Simulation summary

Within r²SCAN, the (091) surface of SiC (space group Pnnm) is found to have a γ_surf of 2.77 J/m^2. In the lab, SiC (hexagonal, P63mc) shows a mean surface energy of 3 J/m².
Within r²SCAN, the (102) face of Ge3 Hf4 O16 Rb4 (space group No. 81) is found to have a γ_surf of 0.73 J/m^2.
Cu2 Te4 Ti1 Zn1 (space group No. 111) (temperature: 300) was studied in derived from AMSET without the carriers' screening of phonons (r2SCAN's bands fitted to HSE06's, with spin-orbit coupling), and from the phonons' Boltzmann equation (r2SCAN), where its maximum p-type thermoelectric figure of merit at 600 K (κL scaled from 300 K) equals 0.33.
Al4 O9 Rh2 (space group No. 12) was studied in HSE, where its ΔEf equals -2.36 eV per atom.
Within r²SCAN, P2 Re2 Si1 (space group No. 116) is found to have a mean atomic volume of 14.1 Å³ per atom.
Ir2Pt6BeSi3 (space group F-43m) was studied in r²SCAN, where its net magnetic moment μ equals 0.00 μB per atom.
Ir1 Si2 (space group No. 64) was studied in rev-vdW-DF2, where its net magnetic moment μ equals 0.00 μB per atom.
Within r²SCAN, Ga1 O6 Pb1 Sb1 (space group No. 102) is found to have a mean atomic volume of 11.8 Å³ per atom.